amorphous Ga-Zn oxide (Ga:Zn = 2:1), Ga atom (bonded to 5 O; 3.95 Å from the defect) at an O vacancy (charge 0; the missing O was bonded to 2 Ga and 1 Zn; nearest metals Ga at 1.4 Å, Zn at 1.7 Å, Ga at 1.8 Å, Zn at 3.3 Å and Ga at 3.5 Å); DFT-r2SCAN (remark: not checked against measurements; a learned potential made the glass; with the core hole its sign may differ); initial-state Ga 1s core-level shift (CLS) from the mean Ga binding energy in the defect-free film -0.24 eV; initial-state ΔBE(Ga 1s) vs. the same atom without the defect 0.04 eV
amorphous In-Ga-Zn oxide (In:Ga:Zn = 1:3:2), Ga atom (neighbours O at 1.84, 1.88, 2.05 and 2.08 Å; H at 1.63 Å; nearest metal Zn at 2.89 Å; 1.63 Å from the defect) at an O vacancy holding two H (charge 0; as two H on metals; the missing O was bonded to 2 Ga and 2 Zn; nearest metals Zn at 1.9 Å, Ga at 2.0 Å, Ga at 2.1 Å, Zn at 2.4 Å and Zn at 3.4 Å); DFT-r2SCAN (remark: not checked against measurements; a learned potential made the glass; with the core hole its sign may differ); initial-state Ga 1s core-level shift (CLS) from the mean Ga binding energy in the defect-free film 0.14 eV; initial-state ΔBE(Ga 1s) vs. the same atom without the defect 0.13 eV
amorphous ternary oxide containing indium and gallium in a mole ratio of 2 to 1, Ga atom (bonded to 4 O; 3.23 Å from the defect) at an O vacancy with one H 2.6 Å away (charge -1; as H on metal; the missing O was bonded to 2 In and 1 Ga; the metals nearest to the vacant site are In at 1.4 Å, In at 1.9 Å, Ga at 2.2 Å, In at 3.4 Å and In at 3.4 Å); DFT-r2SCAN (remark: not checked against measurements; a learned potential made the glass; metals trap two of the electrons, and in HSE06 such forms are almost never as stable as charge +1; without the cell's charged background, about 0.2 eV higher per unit of positive charge; with the core hole its sign may differ); initial-state Ga 1s core-level shift (CLS) from the mean Ga binding energy in the defect-free film -0.11 eV; initial-state ΔBE(Ga 1s) vs. the same atom without the defect -0.09 eV
amorphous phase of In-Ga-Zn-O with 3:2:1 cation stoichiometry, Ga atom (bonded to 4 O; 3.73 Å from the defect) at an O vacancy holding one H (charge +1; as H on metal; the missing O was bonded to 1 In, 1 Ga and 2 Zn; nearest metals Ga at 1.9 Å, Zn at 2.3 Å, In at 2.5 Å, Zn at 2.6 Å and Ga at 3.2 Å); DFT-r2SCAN (remark: not checked against measurements; a learned potential made the glass; includes a lasting rearrangement of the glass; without the cell's charged background, about 0.2 eV higher per unit of positive charge; with the core hole its sign may differ); initial-state Ga 1s core-level shift (CLS) from the mean Ga binding energy in the defect-free film 0.12 eV; initial-state ΔBE(Ga 1s) vs. the same atom without the defect -0.15 eV
amorphous phase of In-Ga-Zn-O with 1:4:1 cation stoichiometry, Ga atom (bonded to 4 O; 3.84 Å from the defect) at an O vacancy (charge 0; the missing O was bonded to 1 In and 3 Ga; nearest metals Ga at 1.5 Å, Ga at 2.0 Å, Ga at 2.4 Å, In at 2.5 Å and Ga at 3.2 Å); DFT-r2SCAN (remark: not checked against measurements; a learned potential made the glass; with the core hole its sign may differ); initial-state Ga 1s core-level shift (CLS) from the mean Ga binding energy in the defect-free film 0.09 eV; initial-state ΔBE(Ga 1s) vs. the same atom without the defect 0.03 eV
amorphous ternary oxide containing gallium and zinc in a mole ratio of 1 to 1, Ga atom (bonded to 4 O; 3.72 Å from the defect) at interstitial H (charge -1; as H on metal; nearest metals Zn at 1.7 Å, Ga at 1.8 Å, Zn at 3.1 Å, Zn at 3.2 Å and Ga at 3.2 Å); DFT-r2SCAN (remark: not checked against measurements; a learned potential made the glass; usually not the lowest form at this charge; without the cell's charged background, about 0.2 eV higher per unit of positive charge; with the core hole its sign may differ); initial-state Ga 1s core-level shift (CLS) from the mean Ga binding energy in the defect-free film -0.10 eV; initial-state ΔBE(Ga 1s) vs. the same atom without the defect -0.13 eV
amorphous ternary oxide containing indium and gallium in a mole ratio of 1 to 5, Ga atom (with a share of the trapped electrons; neighbours O at 1.93, 1.94 and 2.00 Å; nearest metal Ga at 2.41 Å; 2.58 Å from the defect) at interstitial H (charge -1; as a hydroxyl; nearest metals Ga at 2.3 Å, Ga at 2.5 Å, Ga at 2.6 Å, Ga at 2.7 Å and Ga at 2.9 Å); DFT-r2SCAN (remark: not checked against measurements; a learned potential made the glass; metals trap two of the electrons, and in HSE06 such forms are almost never as stable as charge +1; includes a lasting rearrangement of the glass; without the cell's charged background, about 0.2 eV higher per unit of positive charge; with the core hole its sign may differ); initial-state Ga 1s core-level shift (CLS) from the mean Ga binding energy in the defect-free film -0.04 eV; initial-state ΔBE(Ga 1s) vs. the same atom without the defect 0.06 eV
amorphous phase of In-Ga-Zn-O with 10:1:1 cation stoichiometry, Ga atom (bonded to 4 O; to 5 O without the defect; 3.81 Å from the defect) at interstitial H (charge -1; as a hydroxyl; nearest metals In at 2.5 Å, In at 2.6 Å, In at 2.7 Å, In at 2.7 Å and In at 3.0 Å); DFT-r2SCAN (remark: not checked against measurements; a learned potential made the glass; it may ionize in a larger cell; metals trap two of the electrons, and in HSE06 such forms are almost never as stable as charge +1; includes a lasting rearrangement of the glass; without the cell's charged background, about 0.2 eV higher per unit of positive charge; with the core hole its sign may differ); initial-state Ga 1s core-level shift (CLS) from the mean Ga binding energy in the defect-free film -0.04 eV; initial-state ΔBE(Ga 1s) vs. the same atom without the defect 0.33 eV